Calculated properties

With LDA, we obtain for NaRhF6 (space group R-3) a density of states within about 0.2 eV of the Fermi level of 0.861 states/eV per atom, a spin polarisation near the Fermi level of -99.82 % and a largest spin moment on one atom of 1.155 μB.
With optB88-vdW, we obtain for HfZrCu₂ (space group P4mm, No. 99) (cell parameters taken from HfZrAg₂) a density of states within about 0.2 eV of the Fermi level of 0.652 states/eV per atom and a mean Fermi velocity of 4.114 10⁵ m/s.
Calculations on Ti₅CN₄ (space group P6̄m2, No. 187) with TM yield a density of states within about 0.2 eV of the Fermi level of 0.738 states/eV per atom, a spin polarisation near the Fermi level of 9.57 % and a largest spin moment on one atom of 0.385 μB.
Calculations on YRhPO (space group P4/nmm) with LDA yield a density of states within about 0.2 eV of the Fermi level of 0.506 states/eV per atom.
Calculations on AgB (space group R-3m) with LDA yield a density of states within about 0.2 eV of the Fermi level of 0.284 states/eV per atom.
With LDA, we obtain for ScAgGa (space group P-6m2) a density of states within about 0.2 eV of the Fermi level of 0.702 states/eV per atom and a mean Fermi velocity of 4.466 10⁵ m/s.
Calculations on Pt₆SiGe₃ (space group C2/m, No. 12) (+0.8% uniaxial deformation along [100]) with r²SCAN yield a density of states within about 0.2 eV of the Fermi level of 0.357 states/eV per atom, an energy relative to the unstrained cell of 0.470 meV/atom and a uniaxial stress, positive in tension of 1.119 GPa.
Calculations on TaMoAuPt (space group Pmmm, No. 47) with PBEsol yield a density of states within about 0.2 eV of the Fermi level of 0.920 states/eV per atom, a mean Fermi velocity of 3.402 10⁵ m/s, a shear modulus (Hill average) of 107.9 GPa, a Young's modulus (Hill average) of 284.0 GPa, a Poisson's ratio (Hill average) of 0.316 and a longitudinal speed of sound in a polycrystal of 4.781 km/s.
Calculations on Mo4GeC2Sb (space group P-6m2) with OFR2 yield a density of states within about 0.2 eV of the Fermi level of 0.555 states/eV per atom.
Calculations on Ga₂AlAsSb₂ (space group P3m1, No. 156) with BEEF-vdW yield a density of states within about 0.2 eV of the Fermi level of 0.045 states/eV per atom.
Calculations on Mo₃W₃Pt₂ (space group R32, No. 155) (cell parameters taken from Ta₃Mo₃Pt₂) with r²SCAN (remark: doubtful) yield a density of states within about 0.2 eV of the Fermi level of 1.022 states/eV per atom.
With PBEsol+SOC, we obtain for CoPd₃Ni₄ (space group P4/mmm, No. 123) a density of states within about 0.2 eV of the Fermi level of 1.441 states/eV per atom, a largest spin moment on one atom of 1.788 μB and a largest orbital moment on one atom, in size of 0.080 μB.
Calculations on HfTiMoNi (space group F4̄3m, No. 216) with r2SCAN+rVV10 yield a density of states within about 0.2 eV of the Fermi level of 0.472 states/eV per atom and a mean Fermi velocity of 3.519 10⁵ m/s.
With r²SCAN, we obtain for Ti₂SnN (space group P6₃/mmc, No. 194) a density of states within about 0.2 eV of the Fermi level of 0.718 states/eV per atom.
With r²SCAN, we obtain for La₄Cu₂O (space group I4/mmm, No. 139) a density of states within about 0.2 eV of the Fermi level of 0.842 states/eV per atom.
With WC, we obtain for V₂Co₃Ni (space group Cmmm, No. 65) (pressurized to 5 GPa) a density of states within about 0.2 eV of the Fermi level of 1.136 states/eV per atom.
With HSE06, we obtain for MoNi₂ (space group C2/c, No. 15) a density of states within about 0.2 eV of the Fermi level of 0.521 states/eV per atom.
With HSE06, we obtain for GaAlNAs (space group P222₁, No. 17) (biaxially strained by -2% in the (010) plane) (remark: doubtful: the average over energy may be far from the value at the Fermi level itself, and can even change the other way) a density of states within about 0.2 eV of the Fermi level of 0.092 states/eV per atom.
Calculations on Zr₂AgSi (space group P4/mmm, No. 123) (cell parameters taken from Zr₂AgAl) with r²SCAN yield a density of states within about 0.2 eV of the Fermi level of 0.783 states/eV per atom, a mean Fermi velocity of 3.703 10⁵ m/s, a Drude plasma energy (mean over directions) of 4.352 eV, a Drude plasma energy (in the basal plane) of 4.955 eV, a resistivity times mean free path, ρλ (mean over directions) of 12.29 10⁻¹⁶ Ω m² and a resistivity times mean free path, ρλ (in the basal plane) of 9.427 10⁻¹⁶ Ω m².
Calculations on BaSrCu2 (space group P4/mmm) with HSE06 yield a density of states within about 0.2 eV of the Fermi level of 0.609 states/eV per atom and a mean Fermi velocity of 4.937 10⁵ m/s.
Calculations on Nb₂IrPt₅ (space group I4/mmm, No. 139) (-2% uniaxial deformation along [100]) with LDA yield a density of states within about 0.2 eV of the Fermi level of 0.967 states/eV per atom.
With revTPSS, we obtain for V2Al3 (space group C2/m) a density of states within about 0.2 eV of the Fermi level of 0.380 states/eV per atom.
Calculations on Pt₅Ag₃ (space group R3̄m, No. 166) with r²SCAN yield a density of states within about 0.2 eV of the Fermi level of 0.641 states/eV per atom.
With HSE06, we obtain for NbAu2 (space group Cmcm) a density of states within about 0.2 eV of the Fermi level of 0.346 states/eV per atom.